Task: estimate the rev-vdW-DF2 result for the band of the Si-O stretch of O bonded to In and Si (one mode per cell) at the reacting site after the step In-O-H* + HfCl4 → In-O-HfCl3* + HCl (earlier: InMe3 binds at O-H and loses Me as CH4, then H2O replaces the grafted group's Me with OH, releasing CH4 (twice)) on α-cristobalite SiO2(101) with 4.9 single silanols per nm² (1.6 nm² cell) (remark: not checked against measurements; the product may have lower forms).
Answer: I_IR per cell (E ⊥ surface) 170 km/mol

Task: estimate the rev-vdW-DF2 result for the band of the rock of CH3 bonded to Ru and Si (mixed with the rock of CH3 bonded to Si; the highest in wavenumber of 3 such; one mode per cell) at the reacting site after the step SiHMe3 → SiMe3* + H* on adsorbate-free Ru(0001) (simulation cell of 1.0 nm²) (remark: not checked against measurements; the product may have lower forms).
Answer: I_IR per cell (E ⊥ surface) 23 km/mol

Q: What does r2SCAN+rVV10 give for the band of the antisymmetric deformation of CH3 bonded to N (the higher in wavenumber of 2 such; 3 modes per cell) at the reacting site after the step O-H* + Hf(NEtMe)4 → O-Hf(NEtMe)3* + HNEtMe on Si(100)-2×1 saturated with one OH and one H per dimer (OH groups aligned on one side of the row) (simulation cell of 1.2 nm²) (remark: not checked against measurements; the product may have lower forms)?
A: The I_IR per cell (E ⊥ surface) is 6.7 km/mol.

Q: What does r2SCAN+rVV10 give for the band of the antisymmetric N-H stretch of NH2 bonded to Si (one mode per cell) at the reacting site after the step N-H* + Hf(NMe2)4 → N-Hf(NMe2)3* + HNMe2 on β-phase Si3N4 (0001) surface with areal densities of 6.0 NH2/nm² and 6.0 NH/nm² (simulation cell of 1.5 nm²) (remark: not checked against measurements; the product may have lower forms)?
A: The I_IR per cell (E ⊥ surface) is 0.7 km/mol.